DFT results

| Compound | Symmetry | Functional | Remark | Formation energy [eV per atom] | measured |
|---|---|---|---|---|---|
| HfSn$_4$Se$_{10}$ | P-3m1 | rVV10 | - | -0.5 | - |
| LaZnPO | R-3m | SCAN+rVV10 | doubtful: it includes the strain energy of another functional's geometry | -2.1 | - |
| AlIn$_3$NP$_3$ | Cm | GGA-PBEsol | - | -0.2 | - |
| AgGaZn$_5$ | P4/mmm | DFT-LDA | doubtful: it includes the strain energy of another functional's geometry | 0.1 | - |
| In$_5$Al$_2$AsSb$_6$ | R3m | GGA-PBEsol | - | -0.1 | - |
| ordered PtSe$_{1.5}$Te$_{0.5}$ | P3m1 | HSE06+D3(BJ) | - | -0.5 | - |
| LaNiGe | P4/nmm | PET-OMat-S (machine-learned potential) | - | -0.7 | - |
| B$_5$Bi$_2$As$_2$Sb | R3m | r²SCAN | - | 0.4 | - |
| Lu$_4$S | R-3m | GGA-PBEsol | - | -0.7 | - |
| SrMg$_2$La | P4/mmm | vdW-DF3-opt2 | - | -0.1 | - |
| Ag$_2$ZnGa | I-4m2 | SOGGA11 | - | 0.0 | - |
| NaMg2InS4 | I-42m | PBEsol+SOC | doubtful: it includes the strain energy of another functional's geometry | -1.1 | - |
| PtZnGe4N4 | P42/mcm | GGA-PBEsol | - | 0.9 | - |
| Sc$_2$N | R-3m | rVV10 | - | -1.3 | - |
| NbPdGe | P-62m | GGA-PBEsol | - | -0.5 | - |
| Zr$_2$Zn$_3$Ge | Pmm2 | WC | - | -0.5 | - |
| InHfZn | I4mm | DFT-LDA | - | -0.1 | - |
| Zr$_3$Rh$_2$NiGa$_3$ | P-62m | DFT-LDA | doubtful: it includes the strain energy of another functional's geometry | -0.8 | - |
| Ga$_5$Sb$_3$Se$_3$ | Pmm2 | PET-OMAD-S (machine-learned potential) | - | -0.3 | - |
| CsNa$_2$As | Fm-3m | SCAN | - | -0.4 | - |
| CsGaH$_4$ | F-43m | vdW-DF-cx | - | -0.3 | - |
| Ca$_6$HfO$_8$ | Fm-3m | GGA-PBEsol | - | -3.2 | - |
| Sc$_3$S$_2$ | R-3m | SCAN+rVV10 | doubtful: it includes the strain energy of another functional's geometry | -1.7 | - |
| Cu$_2$HfP$_2$ | P-3m1 | HSE | doubtful: it includes the strain energy of another functional's geometry | -0.7 | - |
| ordered Mg$_{0.5}$Zn$_{0.5}$S | R3m | OFR2 | - | -1.2 | - |
| CaAgZnSi$_2$ | I-4m2 | MACE-MPA-0 (machine-learned potential) | - | -0.3 | - |
| NaLi2BiCl6 | R3 | HSE | - | -1.6 | - |
| Mg5InGa | P4/mmm | SCAN+rVV10 | - | -0.1 | - |
| cubic CaSiO3 perovskite | Pm-3m | SCAN | - | -3.2 | CaSiO3 (wollastonite, P-1): formation enthalpy -377.9 kcal/mol, or -3.277 eV/atom (298 K) |
| K4OBrI | I4mm | HSE | - | -1.5 | - |
| YNaSSe | Cmmm | r2SCAN+D3(BJ) | - | -2.0 | - |
| Sb$_3$AsO$_2$S$_4$ | Cm | DFT-LDA | doubtful: it includes the strain energy of another functional's geometry | -0.6 | - |